With r2SCAN+rVV10, we obtain for orthorhombic InCrSe3 (Pnma, no. 62) (at 600 K) a cubic forces at classical thermal displacements percent of harmonic of 25, a four phonon percent of heat carrying phonons scattering of 15 and a tunnelling percent of conductivity of 5.
Calculations on monoclinic PrCuS2 (P21/c, no. 14) (at 300 K) with r²SCAN yield a cubic forces at classical thermal displacements percent of harmonic of 20, a four phonon percent of heat carrying phonons scattering of 24 and a tunnelling percent of conductivity of 22.
With r2SCAN+rVV10, we obtain for rhombohedral RhSb3S8 (R-3m, no. 166) (at 300 K) a cubic forces at classical thermal displacements percent of harmonic of 17, a four phonon percent of heat carrying phonons scattering of 4 and a tunnelling percent of conductivity of 4.
Calculations on LaAgGeTe3 (P21/m) (at 300 K) with r2SCAN+rVV10 yield a cubic forces at classical thermal displacements percent of harmonic of 24, a four phonon percent of heat carrying phonons scattering of 11 and a tunnelling percent of conductivity of 21.